When the gas-phase ion-pair formation e⁻ + SbO2F → SbO2⁺ + F⁻ + e⁻ is calculated with ωB97M-V//ωB97X-D3(BJ) (remark: not checked against measurements; unsure, as CCSD(T) disagrees; a ground state's spin is unsure), the thermochemical threshold energy at 0 K is 10.26 eV.
When the gas-phase dissociative electron attachment e⁻ + Mo(cod)(CO)3 → Mo(CO)3⁻ + cod (cod: 1,5-cyclooctadiene) is calculated with B2GP-PLYP-D3(BJ)//ωB97X-D3(BJ) (remark: not checked against measurements), the thermochemical threshold energy at 0 K is 1.24 eV.
When the gas-phase dissociative electron attachment e⁻ + IrCp(CO)(PMe3) → IrCp(CO)⁻ + PMe3 is calculated with B2GP-PLYP-D3(BJ)//ωB97X-D3(BJ) (remark: not checked against measurements), the thermochemical threshold energy at 0 K is 1.72 eV.
We ran CCSD(T)//ωB97X-D3(BJ) on the WF2(OH)⁺ + F + 2e⁻ channel in electron ionization of gaseous WF3(OH) (remark: not checked against measurements; a ground state's spin is unsure) and found that its thermochemical threshold energy at 0 K is 13.22 eV.
We ran r2SCAN-D4//ωB97X-D3(BJ) on the gas-phase dissociative electron attachment e⁻ + BF → B + F⁻ (remark: not checked against measurements) and found that its thermochemical threshold energy at 0 K is 4.44 eV.
We ran PBE0-D3(BJ)//ωB97X-D3(BJ) on the O-loss channel forming IrO⁻ in DEA to gaseous IrO2 (remark: not checked against measurements) and found that its thermochemical threshold energy at 0 K is 3.31 eV.
When the gas-phase ion-pair formation e⁻ + CHCl=CHCl → CHClCH⁺ (rearranged) + Cl⁻ + e⁻ (parent molecule: (Z)-1,2-dichloroethylene) is calculated with ωB97M-V//ωB97X-D3(BJ) (remark: not checked against measurements), the thermochemical threshold energy at 0 K is 8.34 eV.
We ran ωB97M-V//ωB97X-D3(BJ) on the gas-phase dissociative electron attachment e⁻ + SiBr(OMe) → SiBr + OCH3⁻ (remark: not checked against measurements) and found that its thermochemical threshold energy at 0 K is 3.32 eV.
When the gas-phase dissociative electron attachment e⁻ + AlH2(nPr) → AlH2 + nPr⁻ is calculated with CCSD(T)//ωB97X-D3(BJ) (remark: not checked against measurements), the thermochemical threshold energy at 0 K is 3.31 eV.
When the gas-phase dissociative ionization e⁻ + Mo(C2Me2)(CO)4 → Mo(C2Me2)(CO)3⁺ + CO + 2 e⁻ (C2Me2: 2-butyne) is calculated with PBE0-D3(BJ)//ωB97X-D3(BJ) (remark: not checked against measurements), the thermochemical threshold energy at 0 K is 8.92 eV.
When the gas-phase ion-pair formation e⁻ + SeMeBr → SeBr⁻ + CH3⁺ + e⁻ is calculated with CCSD(T)//ωB97X-D3(BJ) (remark: not checked against measurements), the thermochemical threshold energy at 0 K is 9.89 eV.
When the gas-phase dissociative electron attachment e⁻ + MgEtCl → MgCl + C2H5⁻ is calculated with r2SCAN-D4//ωB97X-D3(BJ) (remark: not checked against measurements), the thermochemical threshold energy at 0 K is 2.54 eV.
We ran r2SCAN-D4//ωB97X-D3(BJ) on the formation of the Pb(OH)2⁺/OH⁻ ion pair in electron collisions with free Pb(OH)3 molecules (remark: not checked against measurements) and found that its thermochemical threshold energy at 0 K is 8.74 eV.
We ran PBE0-D3(BJ)//ωB97X-D3(BJ) on the Al(OH)2 + H⁺ + 2e⁻ channel in the electron ionization of gas-phase AlH(OH)2 (remark: not checked against measurements) and found that its thermochemical threshold energy at 0 K is 17.08 eV.
We ran ωB97M-V//ωB97X-D3(BJ) on the H-loss channel forming C2H5⁻ in DEA to gaseous C2H6 (parent molecule: ethane) (remark: not checked against measurements) and found that its thermochemical threshold energy at 0 K is 4.51 eV.
We ran B2GP-PLYP-D3(BJ)//ωB97X-D3(BJ) on the SiBrI + Cl⁺ + 2e⁻ channel in the electron ionization of gas-phase SiClBrI (remark: not checked against measurements) and found that its thermochemical threshold energy at 0 K is 15.80 eV.